formula	space group	case	method	result
beta-molybdenum disilicide	#180	+2.4% (10-10) biaxial strain	PET-OMat-S+D3(BJ) (machine-learned potential)	energy relative to the unstrained structure 22.03 meV atom⁻¹; average in-plane normal stress (+ tensile, − compressive) 10.72 GPa
Pb5S3Se2	#166	-3% [0001] uniaxial strain	BEEF-vdW	energy relative to the unstrained structure 3.969 meV atom⁻¹; σ_uniaxial (tensile > 0) -1.397 GPa
CoPt2Ni	P2/m	-1.2% biaxial strain in the (001) plane	SevenNet-l3i5 (machine-learned potential)	energy relative to the unstrained structure 5.497 meV atom⁻¹; average in-plane normal stress (+ tensile, − compressive) -5.616 GPa
NaIrTe2	P63/mmc	+0.75% biaxial strain in the (0001) plane	LDA	energy relative to the unstrained structure 1.054 meV atom⁻¹; average in-plane normal stress (+ tensile, − compressive) 0.890 GPa
rhodium	#194	+1% (0001) biaxial strain	PET-OMat-S (machine-learned potential)	energy relative to the unstrained structure 3.932 meV atom⁻¹; average in-plane normal stress (+ tensile, − compressive) 4.368 GPa
Cu2Sb-type manganese aluminum germanide	-	+2% [001] uniaxial strain	SevenNet-0 (machine-learned potential)	energy relative to the unstrained structure 2.274 meV atom⁻¹; σ_uniaxial (tensile > 0) 2.457 GPa
Mg3TaN3	#63	-1% (100) biaxial strain	r²SCAN+SOC	energy relative to the unstrained structure 1.060 meV atom⁻¹; average in-plane normal stress (+ tensile, − compressive) -1.319 GPa
Sn6STe5	#164	-1.5% (10-10) biaxial strain	PBEsol	energy relative to the unstrained structure 3.177 meV atom⁻¹; average in-plane normal stress (+ tensile, − compressive) -1.154 GPa